{"formula": "anatase TiO2(001) with 3.1 HF per nm² adsorbed on the clean surface", "case": "removal of one surface atom as TiF4(g), 1.28 nm² slab cell", "xc": "rev-vdW-DF2//r2SCAN+rVV10", "remark": "not checked against measurements; a rebuilt layer, which a real surface needn't reach; an upper bound; the starting surface has a lower form", "minimum removal energy over the sites sampled, any ligands coming from the surface [eV]": 5.53}
{"formula": "rearranged bare monoclinic HfO2(001) after adsorption of 8.5 HBr/nm²", "case": "removal of one surface atom as HfBr4(g), 1.05 nm² slab cell", "xc": "HSE06//r2SCAN+rVV10", "remark": "not checked against measurements; a rebuilt layer, which a real surface needn't reach; an upper bound", "minimum removal energy over the sites sampled, any ligands coming from the surface [eV]": 1.46}
{"formula": "Ge(111):H (one H per top Ge atom) after 2.4 nm⁻² of the H is displaced by F", "case": "removal of one surface atom as GeF2(g), 1.25 nm² slab cell", "xc": "RPBE//r2SCAN+rVV10", "remark": "not checked against measurements; an upper bound", "minimum removal energy over the sites sampled, any ligands coming from the surface [eV]": 2.59}
{"formula": "4H-SiC(11-20) with 7.5 H per nm² adsorbed onto the initially bare surface", "case": "removal of one surface atom as CH4(g), 1.07 nm² slab cell", "xc": "RPBE//r2SCAN+rVV10", "remark": "not checked against measurements; an upper bound", "minimum removal energy over the sites sampled, any ligands coming from the surface [eV]": 3.48}
{"formula": "clean InP(110) surface after uptake of 2.7 I atoms/nm²", "case": "removal of one surface atom as InI3(g), 1.47 nm² slab cell", "xc": "rev-vdW-DF2//r2SCAN+rVV10", "remark": "not checked against measurements; a rebuilt layer, which a real surface needn't reach; an upper bound", "minimum removal energy over the sites sampled, any ligands coming from the surface [eV]": 4.50}
{"formula": "originally bare (1-102) face of alpha-Al2O3 after uptake of 8.2 HBr molecules per square nanometer", "case": "removal of one surface atom as H2O(g), 1.22 nm² slab cell", "xc": "RPBE//r2SCAN+rVV10", "remark": "not checked against measurements; a rebuilt layer, which a real surface needn't reach; an upper bound", "minimum removal energy over the sites sampled, any ligands coming from the surface [eV]": 1.15}
{"formula": "bare Ir(111) following oxygen adsorption, 23.6 × 10¹⁴ cm⁻² O added", "case": "removal of one surface atom as IrO2(g), 0.76 nm² slab cell", "xc": "RPBE//r2SCAN+rVV10", "remark": "not checked against measurements; a rebuilt layer, which a real surface needn't reach; an upper bound; r2SCAN+rVV10's magnetism here may be an artefact", "minimum removal energy over the sites sampled, any ligands coming from the surface [eV]": 2.31}
{"formula": "GaN(0001) surface precovered with 3/4 ML OH and 1/4 ML H2O atop Ga, with 3.8 HF per nm² then adsorbed", "case": "removal of one surface atom as GaF3(g), 1.05 nm² slab cell", "xc": "RPBE//r2SCAN+rVV10", "remark": "not checked against measurements; a rebuilt layer, which a real surface needn't reach; an upper bound; the polar slab has an unscreened field; the starting surface has a lower form", "minimum removal energy over the sites sampled, any ligands coming from the surface [eV]": 2.23}
{"formula": "initially bare Si0.5Ge0.5(100), with buckled dimers (p(2×2)), after adsorbing 8.2 H per nm²", "case": "removal of one surface atom as SiH2(g), 1.23 nm² cell", "xc": "RPBE//r2SCAN+rVV10", "remark": "not checked against measurements; a rebuilt layer, which a real surface needn't reach; an upper bound; one random arrangement of the alloy", "minimum removal energy over the sites sampled, any ligands coming from the surface [eV]": 3.81}
{"formula": "surface-hydroxylated m-ZrO2(001) having 7.5 bridging hydroxyls (OH) per nm² and then taking up 5.6 HCl/nm²", "case": "removal of one surface atom as ZrCl4(g), 1.07 nm² slab cell", "xc": "HSE06//r2SCAN+rVV10", "remark": "not checked against measurements; a rebuilt layer, which a real surface needn't reach; an upper bound", "minimum removal energy over the sites sampled, any ligands coming from the surface [eV]": 3.57}
{"formula": "initially bare β-Si3N4(10-10), after replacing 2.3 N per nm² by 3 Cl each", "case": "removal of one surface atom as SiCl4(g), 1.32 nm² cell", "xc": "RPBE//r2SCAN+rVV10", "remark": "not checked against measurements; a rebuilt layer, which a real surface needn't reach; an upper bound", "minimum removal energy over the sites sampled, any ligands coming from the surface [eV]": 4.62}
{"formula": "AlN(0001), with NH2 on three in four of the top Al atoms and NH3 on the rest, after replacing 9.0 NH2 per nm² by Br", "case": "removal of one surface atom as AlBr3(g), 1.00 nm² cell", "xc": "r2SCAN+rVV10", "remark": "not checked against measurements; a rebuilt layer, which a real surface needn't reach; an upper bound; the polar slab has an unscreened field", "minimum removal energy over the sites sampled, any ligands coming from the surface [eV]": 1.36}
{"formula": "I-covered CoSi2(111), Si-Co-Si trilayer terminated (8.2 I per nm², starting from the bare surface)", "case": "removal of one surface atom as SiI4(g), 1.10 nm² slab cell", "xc": "rev-vdW-DF2//r2SCAN+rVV10", "remark": "not checked against measurements; an upper bound", "minimum removal energy over the sites sampled, any ligands coming from the surface [eV]": 3.00}
{"formula": "initially bare α-quartz SiO2(0001), closed by siloxane bridges, after adsorbing 2.8 HCl per nm²", "case": "removal of one surface atom as H2O(g), 1.44 nm² cell", "xc": "HSE06//r2SCAN+rVV10", "remark": "not checked against measurements; a rebuilt layer, which a real surface needn't reach; an upper bound", "minimum removal energy over the sites sampled, any ligands coming from the surface [eV]": 2.13}
{"formula": "originally adsorbate-free Si(111) in the (2×2) adatom/rest-atom reconstruction, with 7.8 F nm⁻² added by adsorption", "case": "removal of one surface atom as SiF4(g), 1.53 nm² slab cell", "xc": "HSE06//r2SCAN+rVV10", "remark": "not checked against measurements; a rebuilt layer, which a real surface needn't reach; an upper bound", "minimum removal energy over the sites sampled, any ligands coming from the surface [eV]": 1.76}
{"formula": "fluorinated MgO(111) (13.1 nm⁻² bridging F) after adsorption of 2.2 nm⁻² HF", "case": "removal of one surface atom as H2O(g), 0.92 nm² slab cell", "xc": "RPBE//r2SCAN+rVV10", "remark": "not checked against measurements; an upper bound", "minimum removal energy over the sites sampled, any ligands coming from the surface [eV]": 1.93}
{"formula": "bare Ru(10-10) following iodine adsorption, 6.5 × 10¹⁴ cm⁻² I added", "case": "removal of one surface atom as RuI4(g), 0.92 nm² slab cell", "xc": "RPBE//r2SCAN+rVV10", "remark": "not checked against measurements; an upper bound; its electronic state is in doubt; r2SCAN+rVV10's magnetism here may be an artefact", "minimum removal energy over the sites sampled, any ligands coming from the surface [eV]": 6.71}
{"formula": "bare Co(0001) following hydrogen adsorption, 28.5 × 10¹⁴ cm⁻² H added", "case": "removal of one surface atom as Co(g), 0.63 nm² slab cell", "xc": "rev-vdW-DF2//r2SCAN+rVV10", "remark": "not checked against measurements; a lower structure may exist; an upper bound; its electronic state is in doubt", "minimum removal energy over the sites sampled, any ligands coming from the surface [eV]": 5.66}
{"formula": "rearranged form of bare C54-TiSi2(001), after adsorbing 3.8 O per nm²", "case": "removal of one surface atom as Ti(g), 1.57 nm² slab cell", "xc": "r2SCAN+rVV10", "remark": "not checked against measurements; a rebuilt layer, which a real surface needn't reach; an upper bound", "minimum removal energy over the sites sampled, any ligands coming from the surface [eV]": 7.30}
{"formula": "clean In0.5Ga0.5As(110) surface after uptake of 12.3 Cl atoms/nm²", "case": "removal of one surface atom as InCl(g), 1.46 nm² slab cell", "xc": "RPBE//r2SCAN+rVV10", "remark": "not checked against measurements; a rebuilt layer, which a real surface needn't reach; an upper bound; the alloy is an ordered stand-in", "minimum removal energy over the sites sampled, any ligands coming from the surface [eV]": 0.71}
{"formula": "amorphous Si2N2O with 1.7 NH2, 3.4 OH and 3.4 NH per nm², after adsorbing 6.8 HF per nm²", "case": "removal of one surface atom as SiF4(g), 1.18 nm² slab cell", "xc": "HSE06//r2SCAN+rVV10", "remark": "not checked against measurements; a rebuilt layer, which a real surface needn't reach; an upper bound; one patch of a glass that a learned potential made; the starting surface has a lower form", "minimum removal energy over the sites sampled, any ligands coming from the surface [eV]": 1.72}